Simulation summary

Compound	Functional	Remark	Result
glassy hafnium aluminum yttrium oxynitride (Al/(Hf+Al+Y) = 0.32, Y/(Hf+Al+Y) = 0.14, N/(N+O) = 0.22)	DFT (r2SCAN)	a learned potential made the glass	ε(0) 17.5
glassy SiN (atomic ratio Si:N = 80:20, mass density 2.248 g cm⁻³)	r2SCAN with HSE06's shift	a learned potential made the glass; this method failed a lab check: refractive index	refractive index at 633 nm 3.689
glassy silicon magnesium oxynitride (Mg/(Si+Mg) = 0.36, N/(N+O) = 0.29)	DFT (r2SCAN)	a learned potential made the glass	ε(0) 7.39
amorphous In65Sn24Zn11 oxide	r2SCAN+rVV10	a learned potential made the glass	mass density 6.725 g cm⁻³; elastic modulus 116 GPa; mean cation coordination number 5.60; mean bond length 2.125 Å; formation energy -1.76 eV per atom
amorphous Ta84Zr16 oxide	DFT (r2SCAN)	a learned potential made the glass	ε(0) 18.4
glassy Te0.43Ge0.31S0.17Si0.09	r2SCAN with HSE06's shift	a learned potential made the glass	refractive index at 1550 nm 3.527
glassy As0.49Se0.43In0.08	r2SCAN with HSE06's shift	a learned potential made the glass	refractive index at 1550 nm 3.139
amorphous Si66Al26Ba8 oxynitride with 34% N	r2SCAN with HSE06's shift	a learned potential made the glass	calculated Tauc-plot optical bandgap 5.16 eV; refractive index at 633 nm 1.717
amorphous Hf54Al46 oxide	DFT (r2SCAN)	a learned potential made the glass	ε(0) 13.9
glassy La0.65Al0.22Si0.13O1.57	a learned potential	-	mass density 5.193 g cm⁻³; number density 64.21 atoms/nm³; mean cation coordination number 5.885
glassy As0.3Te0.26Ge0.24S0.2	r2SCAN with HSE06's shift	a learned potential made the glass	refractive index at 1550 nm 3.608
amorphous Sb34Ge25Se34Te7	DFT (r2SCAN)	a learned potential made the glass	ε(0) 28.0
glassy Hf0.6W0.4O2.4	r2SCAN+rVV10	a learned potential made the glass	mass density 7.270 g cm⁻³; elastic modulus 79.1 GPa; mean cation coordination number 5.82; mean bond length 2.008 Å; formation energy -3.00 eV per atom
amorphous Pb50Ta50 oxide	r2SCAN with HSE06's shift	a learned potential made the glass	calculated Tauc-plot optical bandgap 3.90 eV; refractive index at 633 nm 2.227
glassy hafnium aluminum oxynitride (Al/(Hf+Al) = 0.47, N/(N+O) = 0.2)	DFT (r2SCAN)	a learned potential made the glass	ε(0) 16.0
glassy C7H3 (mass density 1.728 g cm⁻³)	r2SCAN+rVV10	a learned potential made the glass	elastic modulus 109 GPa; mean coordination number (MCN) 3.15; mean bond length 1.434 Å; formation energy 0.261 eV per atom; p 1.1 GPa
amorphous Al75Hf10Zr10La5 oxide	r2SCAN with HSE06's shift	a learned potential made the glass	calculated Tauc-plot optical bandgap 5.69 eV; refractive index at 633 nm 1.802
amorphous Hf30Zr30Ta28La12 oxide	r2SCAN with HSE06's shift	a learned potential made the glass	calculated Tauc-plot optical bandgap 5.03 eV; refractive index at 633 nm 2.095
amorphous Al67W33 oxide	DFT (r2SCAN)	a learned potential made the glass	ε(0) 8.39
glassy Sn0.46Zn0.23Zr0.19In0.12O1.71	r2SCAN+rVV10	a learned potential made the glass	mass density 6.224 g cm⁻³; elastic modulus 130 GPa; mean cation coordination number 5.66; mean bond length 2.087 Å; formation energy -2.12 eV per atom
glassy Al0.4Hf0.34La0.26O1.67	r2SCAN with HSE06's shift	a learned potential made the glass	calculated Tauc-plot optical bandgap 5.74 eV; refractive index at 633 nm 1.938
glassy Na0.34Si0.34Al0.32O1.33	DFT (r2SCAN)	a learned potential made the glass	ε(0) 6.10
glassy Sn0.5In0.35Al0.15O1.75	DFT (r2SCAN)	a learned potential made the glass	ε(0) 14.8
glassy In0.74W0.18Zn0.08O1.73	r2SCAN with HSE06's shift	a learned potential made the glass	calculated Tauc-plot optical bandgap 3.07 eV; refractive index at 633 nm 2.094